Ir(111)-(2×2)-O (fcc hollow, 1/4 ML), band of the symmetric C-H stretch of CH2 bonded to C and Ir (one mode per cell) at the reacting site after the step Pt(MeCp)Me3 → C9H15Pt* + H* (Pt(MeCp)Me3 dissociates at a C-H bond of the ring's methyl), 1.0 nm² cell
functional: r2SCAN+rVV10
remark: not checked against measurements; the product may have lower forms
infrared band strength per cell for out-of-plane polarisation: 0.9 km/mol

amorphous InGaZnO4 with 6.9 OH per nm², band of the skeletal bend at C bonded to three C and N (mixed with the skeletal bend at SiH2 bonded to N and O; the 3rd highest in wavenumber of 3 such; one mode per cell) at the reacting site before the step O-H* + O-SiH2(NHtBu)* → (O)2SiH2* + tBuNH2 (earlier: SiH2(NHtBu)2 binds at O-H and loses NHtBu as tBuNH2), 1.2 nm² cell
functional: PBEsol
remark: not checked against measurements; one small patch, and a learned potential made the glass; rough, from few k-points
integrated IR absorption intensity per cell, summed over both in-plane polarisations: 14 km/mol

α-cristobalite SiO2(101) with 4.9 single silanols per nm², band of the O-H stretch of weakly hydrogen-bonded OH bonded to Si (2 modes per cell) at the reacting site after the step O-H* + HfCl4 → O-HfCl3* + HCl, 1.6 nm² cell
functional: rev-vdW-DF2
remark: not checked against measurements; the product may have lower forms
infrared band strength per cell for out-of-plane polarisation: 77 km/mol

otherwise clean Si(111)-2×2 with adatoms, band of the bend of SiH bonded to four Si (mixed with the bend of GeH bonded to three Si; 2 modes per cell) at the reacting site before the step H* + H* → H2(g) (at an adatom and the nearest rest atom (Si-H and Ge-H)), 1.5 nm² cell
functional: PBEsol
remark: not checked against measurements; rough, from few k-points
integrated IR absorption intensity per cell, summed over both in-plane polarisations: 400 km/mol

β-Si3N4(0001) functionalized with NH2 at 6.0/nm² and NH at 6.0/nm², band of the scissor of NH2 bonded to Hf (mixed with the scissor of NH2 bonded to Hf and Si; 2 modes per cell) at the reacting site after the step N-HfCl2(NH2)* + NH3 → N-HfCl(NH2)2* + HCl (earlier: HfCl4 binds at N-H and loses Cl as HCl, then NH3 replaces the grafted group's Cl with NH2, releasing HCl), 1.5 nm² cell
functional: rev-vdW-DF2
remark: not checked against measurements; the product may have lower forms
infrared band strength per cell for out-of-plane polarisation: 27 km/mol

Ru(0001) with hcp-site O at one-quarter-monolayer coverage in a (2×2) arrangement, band of the antisymmetric deformation of CH3 bonded to C (the higher in wavenumber of 2 such; 3 modes per cell) at the reacting site after the step ZnEt2 → ZnEt* + Et*, 1.0 nm² cell
functional: r2SCAN+rVV10
remark: not checked against measurements; the product may have lower forms
infrared band strength per cell for out-of-plane polarisation: 0.7 km/mol

bare molybdenum (110) substrate, band of the rock of CH3 bonded to N (mixed with the antisymmetric N-C stretch of CH3 bonded to N; the 4th highest in wavenumber of 4 such; one mode per cell) at the reacting site before the step NMe2* + H* → HNMe2 (earlier: HNMe2 dissociates at a bond to H), 1.1 nm² cell
functional: rev-vdW-DF2
remark: not checked against measurements
infrared band strength per cell for out-of-plane polarisation: 0.0 km/mol

hydroxylated α-Al2O3(0001) slab bearing 15.3 bridging OH per square nanometer of surface, band of the Al-O stretch of OH bonded to two Al (4 modes per cell) at the reacting site after the step O-H* + MoOCl4 → O-MoOCl3* + HCl, 1.4 nm² cell
functional: PBEsol
remark: not checked against measurements; the product may have lower forms; less sure, as it couples to atoms that were held; rough, from few k-points
integrated IR absorption intensity per cell, summed over both in-plane polarisations: 640 km/mol